hexagonal CaP(101̄0) covered by tetragonal BaO₂(001) by r²SCAN+rVV10 with HSE06 band edges → valence band discontinuity ΔE_v (positive if higher in the film) -2.39 eV, conduction band discontinuity ΔE_c (positive if higher in the film) 0.44 eV
hexagonal Dy(0001)/triclinic In₄Sn₃O₁₂(011̄) interface by r²SCAN+rVV10 → smallest cross-interface atomic separation 2.13 Å, interfacial dipole -1.56 eV
Al0.375Ga0.625N/Al0.1875Ga0.8125N on GaN(0001) by HSE06 with spin–orbit coupling → conduction band discontinuity ΔE_c (positive if higher in the second layer) -0.220 eV, calculated E_g(first layer) 3.881 eV, calculated E_g(second layer) 3.572 eV
Ru on GaAs(110) by DFT-r2SCAN → interfacial energy σ 1.38 J m-2
Fm-3m PaN(111) on P-31m InSiTe3(0001) by r²SCAN+rVV10 → smallest cross-interface atomic separation 2.82 Å, interfacial dipole -1.28 eV
rhombohedral Bi₂Se₃(0001) contacted by monoclinic MoO₂(010) by r²SCAN+rVV10 with HSE06 band edges (remark: this method failed a lab check: a barrier's change between two metals on one substrate) → p-type barrier height 0.11 eV
amorphous Al2Ba2O5 on 4H-SiC by r²SCAN with hybrid band edges (remark: a learned potential made the glass) → hole barrier height 1.642 eV
Hf₅Sn₃ on top of Si(111) by r²SCAN with HSE06 band edges (remark: this method failed its lab check) → n-type barrier height 0.43 eV, p-type barrier height 0.69 eV
calcium in silver by DFT-r2SCAN → concentration coefficient of the stacking fault energy (SFE) -1.372 mJ/m² per at.%, SFE of the pure metal 18.212 mJ/m², solute relaxation volume 10.426 Å3
P63/mmc V2AlC(0001) on Fm-3m BaO(100) by r²SCAN+rVV10 (remark: this method failed a lab check: work of separation) → work of separation W_sep 1.09 J m-2
P-1 In4Sn3O12(001) on P42/nmc ZrO2(100) by r²SCAN+rVV10 with HSE06 band edges → valence band discontinuity ΔE_v (positive if higher in the film) -0.53 eV, conduction band discontinuity ΔE_c (positive if higher in the film) -3.44 eV
a-Ga₀.₉Be₀.₁O₁.₀₅N₀.₂₆–GaN interface by dielectric-dependent PBE0 (remark: a learned potential made the glass) → calculated E_g,ins 4.040 eV
CuAl2 on AlGaN2(10-10) by DFT-r2SCAN → interfacial energy σ 0.60 J m-2
a-Ti₀.₆Sn₀.₄O₂–GaN interface by dielectric-dependent PBE0 (remark: a learned potential made the glass) → calculated E_g,ins 4.674 eV
NbAu₂ on top of 3C-SiC(001) by DFT-r2SCAN → interfacial energy σ 1.89 J m-2
orthorhombic Y₃GaO₆(110)/eulytine-type Bi₄Ge₃O₁₂(110) interface by r²SCAN+rVV10 → work of separation W_sep 1.40 J m-2, smallest cross-interface atomic separation 2.12 Å, interfacial dipole -1.34 eV
a-ScTaO₄–SiGe interface by r²SCAN with hybrid band edges (remark: a learned potential made the glass; this method failed its lab check) → electron barrier height 1.382 eV, hole barrier height 3.479 eV
a-La₀.₆Mg₀.₄O₀.₇₉N₀.₃₄–GaN interface by dielectric-dependent PBE0 (remark: a learned potential made the glass) → calculated E_g,ins 2.989 eV
Ta₅As₄ on top of 3C-SiC(001) by r²SCAN with HSE06 band edges (remark: this method failed its lab check) → n-type barrier height 0.29 eV, p-type barrier height 1.93 eV
hexagonal close-packed Os(0001)/cubic RuAl(111) interface by r²SCAN+rVV10 → work of separation W_sep 4.87 J m-2, smallest cross-interface atomic separation 2.46 Å, work function difference (film minus the substrate) 0.73 eV
Pm-3n V3Si(100) on R-3 TiNb3O6(11-20) by r²SCAN+rVV10 with HSE06 band edges (remark: this method failed a lab check: a barrier's change between two metals on one substrate) → n-type barrier height 0.47 eV, p-type barrier height 0.88 eV
amorphous Sc0.6Zr0.4O1.46N0.16 on GaN by DFT-r2SCAN (remark: a learned potential made the glass) → insulator density 4.360 g/cm³, insulator's high-frequency relative permittivity ε_∞ 4.604
InSe/WTeSe vdW heterojunction by r²SCAN+rVV10 with HSE06 band edges (remark: this method failed a lab check: barrier for holes) → valence band discontinuity ΔE_v (positive if higher in the bottom layer) 1.021 eV
Ru₃Ba/a-ZrO₂ interface by DFT-r2SCAN (remark: a learned potential made the glass) → work function Φ of the detached electrode 2.368 eV, unrelaxed work of separation 1.975 J m-2